Computed values

| Formula | Space group | Functional | Bulk modulus B [GPa] |
|---|---|---|---|
| NiCo3(PO4)4 | Pm, monoclinic | r²SCAN+U | 66 |